Neutral V_{Zn} in gahnite (zinc aluminate) (supercell size: 28 atoms) was studied in DFT-LDA, where its total spin magnetic moment of the cell equals 2 μ_B and its largest atomic spin magnetic moment equals 0.449 μ_B.
Within DFT (PBEsol), Si_{Ga} in A15 GaNb₃ (1 out of 8) is found to have a density of states N(E) averaged over approximately EF ± 0.4 eV of 1.204 states/eV per atom.
Within DFT (PBEsol), the (10-10) surface of wurtzite HgTe (P63mc) (4.0 Å film) is found to have an E_vac − E_VBM of 5.04 eV. When HgTe (F-43m) is measured, the ionisation energy is 5.5 eV (photoelectric threshold).
Within DFT (PBE), a two-dimensional crystal of HfSeTe (P3̄m1) (4 monolayers) is found to have a WF of 4.74 eV.